Simulation summary

crystal  symmetry  theory  ΔEf [eV atom⁻¹]
Mg₂Zn₃CdO₆  Cm  SevenNet-l3i5 (machine-learned potential)  -1.73